Simulation summary

| crystal | space group | case | functional | remark | result |
|---|---|---|---|---|---|
| α-Mg2V2O7 | - | F_O center, 4e Wyckoff site, (x, y, z) = (0.32, 0.63, 0.65) | HSE06 hybrid DFT | further charges may be stable | ε(+1/0) − E_v 2.35 eV; E_c − ε(+1/0) 2.44 eV |
| Sr3Al2N4(101) surface | Pnna | top layer Sr, then Sr and N | r2SCAN meta-GGA | - | surface energy per unit area 1.16 J/m^2 |
| MgScGaO4 | Imma | Zr on Sc's site | r2SCAN with HSE06 band edges | further charges may be stable | E_ZPL (hole capture, initial charge 0) 4.33 eV; reorganization energy for hole capture by the q = 0 defect 0.81 eV; mean phonon energy of the q → q + 1 hole-capture transition with q = 0 79 meV; Huang–Rhys factor S (lower bound, hole capture, q = 0) 10.2; ΔE_b (classical, nonradiative hole capture, q = 0) 3.85 eV; free-to-bound emission peak (radiative hole capture, initial q = 0) 3.53 eV |
| MgZr5N6 | C2/m | dilute O_N center | r2SCAN meta-GGA | with a chemical potential of -2.79 eV for the replaced atom | ΔH_sol (elemental solute reference) -4.60 eV |
| ordered AgGaSe0.5S1.5 | C2 | neutral V_Ag center, Ag-rich regime | r2SCAN meta-GGA | - | formation energy of the unrelaxed defect 1.17 eV |
| Ca4AuSn3 | P4/mmm | (110) surface, ending in Ca4AuSn3 over Ca4AuSn3 | r2SCAN meta-GGA | - | outward relaxation of surface Au atoms relative to the slab center -0.21 Å; outward relaxation of surface Sn atoms relative to the slab center -0.12 Å; outward relaxation of surface Ca atoms relative to the slab center 0.14 Å |
| CuInZrSe3 | Cmcm | In_Cu center, in the growth regime where the defect forms most readily | r2SCAN with HSE06 band edges | further charges may be stable | formation energy in the +2 charge state with the Fermi level at the valence band maximum 0.03 eV; formation energy in the +1 charge state with the Fermi level at the valence band maximum 0.80 eV; formation energy in the 0 charge state with the Fermi level at the valence band maximum 1.59 eV |
| Ag2MgGeS4 | I-4 | H_i center | HSE06 hybrid DFT | - | ε(+1/-1) − E_v 1.93 eV; E_c − ε(+1/-1) 0.49 eV |
| HfO2 | Pca21 | Sc on Hf's site next to Sr on Hf's site | HSE06 hybrid DFT | the host may rearrange around Sc_Hf–Sr_Hf(+2); another spin is within 0.1 eV | defect magnetic moment μ in the q = +2 state 1 μB |
| Ba5Mg2 | Ibam | (110) surface, ending in Ba over Mg | r2SCAN meta-GGA | - | directionally averaged tensile surface stress 0.2 N/m |
| Ba2Zr7O16 | R-3 | O_i center | HSE06 hybrid DFT | - | ε(+2/0) − E_v 1.14 eV; E_c − ε(+2/0) 4.28 eV; ε(0/-2) − E_v 2.32 eV; E_c − ε(0/-2) 3.10 eV |
| ZnInPS | R3m | V_S center | r2SCAN with HSE06 band edges | further charges may be stable | 0–0 transition energy for electron capture starting from charge state +2 0.95 eV; lattice reorganization energy λ (e⁻ capture, initial q = +2) 0.82 eV; mean phonon energy of the q → q − 1 electron-capture transition with q = +2 12 meV; lower-bound Huang-Rhys factor for capture of an electron by the defect with charge +2 67.9; classical ΔE_b for nonradiative electron capture at charge +2 0.00 eV |
| Li4Ca(BO3)2 | Pnnm | Mg on Li's site, site 4g at 0.17 0.45 0, in the growth that favours it most | r2SCAN with HSE06 band edges | further charges may be stable | defect formation energy at mid-gap -0.31 eV |
| La2GaN3(010) surface | C2/c | top layer 2 La, then 2 N | r2SCAN meta-GGA | - | energy of filled surface states above the top of the valence band 0.21 eV; onset of empty surface states below the bulk CB edge 0.86 eV; directionally averaged tensile surface stress 2.3 N/m |
| BaNi2Ge(011) surface | Pmmn | top layer Ba, then Ni | r2SCAN meta-GGA | - | directionally averaged tensile surface stress 1.2 N/m |
| BaV6O11 | P6_3/mmc | - | r2SCAN meta-GGA | - | cell volume per atom 10.7 Å3/atom |
| A-type La2O3 | - | O_i–Y_La complex | r2SCAN meta-GGA | the host may rearrange around O_i(+2) | complex binding energy (positive = bound) for Y_La^{×} + O_i^{••} -> (Y_La-O_i)^{••} 0.70 eV |
| BaMgIn11(001) surface | C2/m | top layer a half layer of BaIn2, then 2 In | r2SCAN meta-GGA | - | outward relaxation of surface Ba atoms relative to the slab center -0.79 Å; outward relaxation of surface In atoms relative to the slab center -0.24 Å |
| Sr2Pd4CuSb3 | P-4m2 | neutral V_Cu center, Cu-rich regime | r2SCAN meta-GGA | - | formation energy of the unrelaxed defect 0.17 eV; total moment difference (final − initial) 0.0 μB |
| half-Heusler YPdSb | - | V_Sb center, in the growth regime where the defect forms most readily | r2SCAN with HSE06 band edges | - | formation energy in the +2 charge state with the Fermi level at the valence band maximum 3.17 eV; formation energy in the +1 charge state with the Fermi level at the valence band maximum 2.54 eV; formation energy in the 0 charge state with the Fermi level at the valence band maximum 2.75 eV |
| Mg3Nb6O11(0001) surface | P-3m1 | top layer Mg, then Mg and 3 O, from the bulk band edges | HSE06 hybrid DFT | - | ionisation energy 3.95 eV |
| Ti3TaO8(001) surface | P2 | top layer 2 O, then Ti, Ti, 2 O, 2 O and Ta, from the bulk band edges | HSE06 hybrid DFT | - | ionisation energy 4.55 eV |
| CaAl12O19(10-12) surface | P6_3/mmc | top layer a half layer of Al, then AlO | r2SCAN meta-GGA | - | WF 5.08 eV |
| alpha-Si3N4 | - | C_Si center, 6c position, (x, y, z) = (0.08, 0.51, 0), growth chemical potentials minimizing the defect's E_form | r2SCAN with HSE06 band edges | - | defect formation energy at mid-gap 4.24 eV |